[rev-vdW-DF2] CHOH adsorbed on Mo(321) precovered with 3.6 N(CH3)2 per nm², 1.11 nm² cell (remark: an adsorbed state may be short-lived): shortest bond from adsorbate C to surface Mo = 2.11 Å, shortest bond from adsorbate H to surface Mo = 2.06 Å, shortest bond from adsorbate O to surface Mo = 2.36 Å, C-H bond length within the adsorbate = 1.15 Å, C-O bond length within the adsorbate = 1.44 Å, O-H bond length within the adsorbate = 1.00 Å